First-principles data

| formula | symmetry | functional | max. atomic moment [Bohr magnetons] | net magnetization [T] | E(lowest non-FM order) − E(FM) [meV per magnetic atom] | measured |
|---|---|---|---|---|---|---|
| rutile-type MnF₂ | - | r2SCAN+rVV10 | 4.20 | 0.00 | -34 | ordered moment = 4.98 μB (rutile, for Mn, extrapolated to 0 K) |
| FeAsSe | #198 | DFT (r2SCAN) | 1.52 | 0.00 | -28.2 | - |